Calculated properties

HISS run on MgScTi (P4/nmm), on the lattice of MgScZr finished: DOS within ~0.2 eV of EF = 0.810 states/eV per atom